First-principles data

crystal, symmetry, system, theory, remark, defect formation enthalpy ΔH_f [eV]
AlGa2N2P, Imm2, "point defect P_N[0], 30-atom supercell, elemental reference states", HSE06, -, 1.1
YPd4P2, P42/mnm, "neutral Y vacancy, 28-atom cell, from the pure elements", r2SCAN, -, 4.2
Cd3PbSSe3, Pmm2, "point defect V_Se[0] (next to 3 Cd and 1 Pb), 32-atom supercell, elemental reference states", r2SCAN+rVV10, doubtful: it includes the strain energy of another functional's geometry, 2.5
Zn8Ti3Hf, P3m1, "point defect V_Ti[0] (next to 4 Ti and 12 Zn), 36-atom supercell, elemental reference states", SevenNet-0 (machine-learned potential), -, 1.4
Na2HOBr, P21/m, "point defect V_H[0], 30-atom supercell, elemental reference states", TM, doubtful: it includes the strain energy of another functional's geometry, 2.6
Ag3Pt3Te8, R-3m, "point defect Ag_Te[0] (next to 1 Ag and 3 Pt), 28-atom supercell, elemental reference states", HSE06, doubtful: it includes the strain energy of another functional's geometry, 1.5
Al5AgTi4, P4/mmm, "point defect V_Al[0] (site 1 of 3), 40-atom supercell, elemental reference states", vdW-DF3-opt1, doubtful: it includes the strain energy of another functional's geometry, 2.7
Al2InSc3N6, Cm, "point defect In_Al[0] (5-fold site), 36-atom supercell, elemental reference states", SG4, -, 2.9